PBE+U predicts that EuPt4In2Al2 intermetallic (space group P63/mmc) has an energy of formation of -0.71 eV/atom. DFT (r2SCAN) predicts that lanthanum iridium germanide (LaIrGe3) (space group I4mm) (-1% (001) biaxial strain) has a density of states within about 0.2 eV of the Fermi level of 0.274 states/eV per atom, an energy relative to the unstrained cell of 2.833 meV/atom and a mean in-plane stress, positive in tension of -2.145 GPa. DFT-PBEsol predicts that hafnium titanium nitride (Hf5TiN6) (space group P4/mmm) has a volume of 11.1 Å³/atom. PET-OMat-S (machine-learned potential) predicts that Ni3Pd intermetallic (space group P-6m2) has a lowest optical phonon at the zone centre (negative if imaginary) of 73.23 cm⁻¹. TPSS gives AgCu2Sn intermetallic (space group Pm) a density of states within about 0.2 eV of the Fermi level of 0.250 states/eV per atom. HSE06@PBE predicts that MgIn2HfO6 (space group P-3m1) has a calculated smallest direct gap of 2.981 eV. EAM (force field) gives TiWAl intermetallic (space group P-6m2) a shear modulus (Hill average) of 24.97 GPa, a Young's modulus (Hill average) of 70.56 GPa, an elastic constant C11 of 215.4 GPa, an elastic constant C12 of 122.4 GPa, an elastic constant C13 of 66.45 GPa and an elastic constant C33 of 273.9 GPa. DFT-PBE predicts that Al2PAs (space group R3m) (under biaxial strain of +1.5% in the (0001) plane, other dimensions fixed) has a calculated band gap of 1.51 eV. DFT-PBE predicts that zirconium platinum silicide (ZrPtSi2) (space group Pmma) has a density of states within about 0.2 eV of the Fermi level of 0.570 states/eV per atom. PET-OMat-S (machine-learned potential) gives In2Ga2NAs3 (space group R3m) a lowest optical phonon at the zone centre (negative if imaginary) of 37.84 cm⁻¹. PBE0@PBE predicts that a sheet of MoO3 (+1.5% biaxial strain in its plane) has an ionization energy of 10.06 eV. PBE0 gives Al3PAs2 (space group P3m1) a calculated band gap of 2.77 eV. rigid-ion Morse (force field) predicts that Zr2GeSiO8 (space group I-4) (uniaxial strain ε = +1.6% along [100]) has a volume of 10.3 Å³/atom. DFT-PBEsol predicts that zirconium molybdenum chromium nitride (Zr2Mo5CrN8) (space group P2/m) (under biaxial strain of +3.6% in the (001) plane, other dimensions fixed) has a density of states within about 0.4 eV of the Fermi level of 0.486 states/eV per atom, a spin polarisation near the Fermi level of 1.13 % and a mean in-plane stress, positive in tension of 20.43 GPa. DFT-PBEsol predicts that zirconium cobalt germanide (ZrCo6Ge6) (space group P6/mmm) (+3% (0001) biaxial strain) has a density of states within about 0.4 eV of the Fermi level of 0.810 states/eV per atom. DFT (LDA) predicts that AlBNP (space group P3m1) has a density of states within about 0.2 eV of the Fermi level of 0.133 states/eV per atom. PBE+U gives Gd3WB7 (space group Cmcm) a lattice constant a of 3.490 Å, a lattice constant b of 16.22 Å and a lattice constant c of 9.561 Å. WC predicts that chromium manganese carbide (Cr2Mn2C) (space group P4/mmm) has a density of states within about 0.2 eV of the Fermi level of 1.142 states/eV per atom. DFT (LDA) gives Pd4SiGe3 (space group Pm) (at 5 GPa) a density of states within about 0.2 eV of the Fermi level of 0.234 states/eV per atom. PBE0@PBE gives Li2BiNbO6 (space group R3) a calculated band gap of 3.79 eV. SevenNet-l3i5 (machine-learned potential) gives Mn3Co4Ni intermetallic (space group Amm2) an energy of formation of -0.01 eV/atom. DFT-PBE gives In4AsP3 (space group P-43m) a volume of 27.2 Å³/atom. optB88-vdW gives Ga2NAs (space group P3m1) (at 2 GPa) a calculated band gap of 0.00 eV. PBEsol+U predicts that BaCoSO (space group Cmcm) (-2% (100) biaxial strain) has a net moment of 0.75 μB/atom.